{"compound": "CaTaPd6", "space_group": "#123", "method": "HSE06", "remark": "doubtful", "density of states within about 0.4 eV of the Fermi level [states/eV per atom]": 0.162}
{"compound": "ZrNbGa", "space_group": "#139", "system": "substitutional Zn on the Ga site (Zn_Ga), 1 in 10", "method": "r2SCAN", "density of states within about 0.4 eV of the Fermi level [states/eV per atom]": 0.767}
{"compound": "ScTi2Ir9", "space_group": "#123", "system": "neutral antisite Ti on the Sc sublattice (Ti_Sc), 48-atom cell", "method": "HSE06", "density of states within about 0.4 eV of the Fermi level [states/eV per atom]": 0.641}
{"compound": "BaPdGa6", "space_group": "P4/mmm", "system": "In substituting for Pd, 1 in 4", "method": "r2SCAN+SOC", "density of states within about 0.4 eV of the Fermi level [states/eV per atom]": 0.289}